At the HSE06 level, orthorhombic Ba2TaVN6 (#38) (remark: doubtful: the cell and its end members may not have kept one structure) shows a mixing energy relative to BaVN3 and BaTaN3 in the Cmcm structure of 14.07 meV/atom.